With HSE, we obtain for hexagonal Hf3Ti3CoSb2 in P-62m a computed band gap of 0.0 eV. With mBEEF, we obtain for NiCoRuSi2 in Pmma a computed band gap of 0.0 eV. With HISS+SOC, we obtain for the (100) surface of LaPdSb2 in P4/nmm (6.7 Å film) a computed band gap of 0.0 eV. With HSE, we obtain for Mg2Sc2Pd3Pt9 in I4/mmm a computed band gap of 0.0 eV. Calculations on the (11-20) surface of BaSrBiAt in R3m (10.0 Å film) with sX-LDA yield a computed band gap of 0.8 eV. Calculations on the (100) face of monoclinic Pb3SSeTe in C2/m (t_film = 13.0 Å) with r2SCAN+rVV10 yield a computed band gap of 0.8 eV. Calculations on the (110) surface of Ti2Nb2CN3 in P4/mmm (10.8 Å film) with HISS yield a computed band gap of 0.0 eV. Calculations on the (100) surface of ScAsS in P4/nmm (7.3 Å film) with HISS yield a computed band gap of 1.4 eV.